Computed values

| compound | case | theory | remark | result |
|---|---|---|---|---|
| added Rh atom in a-SrTiO3 | charge q = +2, EF − E_VBM = Eg/2, mean of the per-cell minimum-energy sites | PBEsol on r2SCAN geometries | not checked against measurements; a learned potential made the glass | solution energy relative to bulk Rh 1.89 eV; solution energy relative to a free Rh atom -4.79 eV |
| bare Pd(111) slab | surface Pd atom (bonded to 9 Pd, and to C and Mo of the adsorbate; level with the adsorbate-free surface's top heavy atom; one of 2 alike) beside reacted Mo(CO)6 (split into C5MoO5 (on Pd) and CO (on Pd)), coverage = 0.95/nm2 | PBEsol ΔSCF on r2SCAN+rVV10 geometries | its lab check passed, but had no case like this; other products may be lower | binding energy of the Pd 3d5/2 photoemission line (zero at the Fermi level, calibrated using one measured line) 335.55 eV; Pd 3d5/2 binding energy shift relative to the substrate peak 0.46 eV |
| α-cristobalite SiO2(101) with 4.9 single silanols per nm² | band of the umbrella of CH3 bonded to C (3 modes per cell) at the reacting site after the step O-HfCl3* + tBuOH → O-HfCl2(OtBu)* + HCl (earlier: HfCl4 binds at O-H and loses Cl as HCl), 1.6 nm² cell | r2SCAN+rVV10 | not checked against measurements; the product may have lower forms | IR intensity per cell with the field normal to the surface 15 km/mol |
| non-crystalline In2O3 | O atom (bonded to 4 In at 2.06 to 2.31 Å), no defects, quench #6 | r²SCAN | such values missed their lab check; a learned potential made the glass | ¹⁷O QCC (C_Q) 3.41 MHz; asymmetry parameter η of the electric field gradient tensor 0.10 |